DFT results

We ran r2SCAN with spin–orbit coupling on C19H15ClN2O (No. 2) and found that its VB spin splitting is 0.00 meV, its linear-in-k valence-band spin-splitting parameter is 0.00 eV Å, its spin-orbit-induced spin splitting in the conduction band is 0.00 meV and its spin-splitting parameter α of the conduction band is 0.00 eV Å.
When Li5MoBr8 (Cmmm) is calculated with DFT-HSE06, the largest absolute integrated magnetization in any Mo atomic sphere is 2.28 μ_B.
When CaIrIn (No. 62) is calculated with DFT-r2SCAN, the ε′(633 nm) is -2.9 and the dielectric loss factor ε″ at 633 nm wavelength is 20.
When Y2TiGe2 (P4/mbm) is calculated with DFT-r2SCAN, the formation energy per atom is -0.84 eV per atom.
We ran DFT-r2SCAN on Ac2PuN4 (No. 139) and found that its D(EF) is 0.27 per eV per atom.
When Rh4Sn3Te (No. 6) is calculated with DFT-r2SCAN, the ⟨V_Bader⟩(Rh) is 18.4 Å³, the ⟨V_Bader⟩(Sn) is 18.1 Å³ and the ⟨V_Bader⟩(Te) is 21.1 Å³.
We ran HSE06 with spin–orbit coupling on CuGeSiP3 (No. 8) and found that its conduction-band effective mass along the lightest axis is 0.15 m₀, its me* (heaviest direction) is 2.0 m₀, its m*_DOS (electrons) is 0.67 m₀, its effective conduction band density of states (300 K) is 1.4e+19 cm^-3, its hole effective mass mp* is 0.44 m₀ and its effective mass of holes mh along the lowest-mass direction is 0.18 m₀.
We ran DFT-HSE06 on Rb2WF7 (No. 31) and found that its calculated minimum direct band gap is 2.09 eV.
We ran DFT-r2SCAN on TlNiCrS3 (No. 11) and found that its formation energy per atom is -0.68 eV per atom.
When Y6NiZn5 (Cmmm) is calculated with DFT-r2SCAN, the D(EF) is 0.72 per eV per atom.
When Nb4MoSi3 (No. 140) is calculated with DFT-r2SCAN, the Im ε_inter at ħω = 0.5 eV is 68, the Im ε_inter at ħω = 0.75 eV is 48, the Im ε_inter at ħω = 1 eV is 43, the Im ε_inter at ħω = 1.25 eV is 34, the Im ε_inter at ħω = 1.5 eV is 39 and the Im ε_inter at ħω = 2 eV is 25.
When LaAgSbH (No. 129) is calculated with DFT-r2SCAN, the density of states at the Fermi energy including spin-orbit interaction is 0.015 per eV per atom.